Simulation summary

As measured, Zn (P63/mmc) has a plasma energy of 10 eV. DFT (PBEsol) gives hcp Zn a density of states N(E) averaged over approximately EF ± 0.2 eV of 0.193 states/eV per atom, an average vF of 14.62 10⁵ m/s, a directionally averaged bare plasma frequency of 9.211 eV, an in-plane Drude plasma frequency of 8.626 eV, a Drude plasma frequency for light polarized along c of 10.28 eV and a product of resistivity and electron mean free path, averaged over directions of 9.255 10⁻¹⁶ Ω m². In the lab, unstrained ZnO (wurtzite, P63mc) shows a band gap of 3.2 eV. HSE06@PBE predicts that B4 ZnO (ε_[0001] = +2%, uniaxial) has a calculated Eg (direct) of 2.515 eV.